PBEsol gives Au5Sn (R32, No. 155) (+1.5% uniaxial strain along [0001]) (remark: doubtful: the k-mesh, or the interpolation on it, may be too coarse) an energy relative to the unstrained cell of 1.547 meV/atom and a uniaxial stress, positive in tension of 1.918 GPa.
MS0 gives CuPt-ordered Ga2PAs (+1% biaxial strain in the (0001) plane) an energy relative to the unstrained cell of 5.326 meV/atom and a mean in-plane stress, positive in tension of 1.689 GPa.
r2SCAN+rVV10 gives gamma-GeTe (+3% biaxial strain in the (001) plane) an energy relative to the unstrained cell of 9.724 meV/atom and a mean in-plane stress, positive in tension of 1.745 GPa.
GFN1-xTB (tight binding) gives Ga4BAs5 (R3m, No. 160) (+1% uniaxial strain along [11-20]) an energy relative to the unstrained cell of 0.525 meV/atom and a uniaxial stress, positive in tension of 0.779 GPa.
PBEsol gives ZnCdSn2P2As2 (C2) (+3% uniaxial strain along [001]) an energy relative to the unstrained cell of 3.800 meV/atom and a uniaxial stress, positive in tension of 1.666 GPa.
PBEsol predicts that Al6P5As (P-4m2, No. 115) (+1.6% uniaxial strain along [001], other dimensions held) has an energy relative to the unstrained cell of 1.971 meV/atom and a uniaxial stress, positive in tension of 1.957 GPa.
PET-OMat-S (machine-learned potential) gives Ba2CdB2O6 (C2/m, No. 12) (+3% uniaxial strain along [010]) an energy relative to the unstrained cell of 6.574 meV/atom and a uniaxial stress, positive in tension of 3.672 GPa.
HISS predicts that SrRu2O6 (P-31m, No. 162) (+0.8% biaxial strain in the (10-10) plane) (remark: doubtful: the cells may differ in a second way, such as a distortion that only some of them made, so their differences needn't come from the stated change) has an energy relative to the unstrained cell of -51.94 meV/atom and a mean in-plane stress, positive in tension of -0.905 GPa.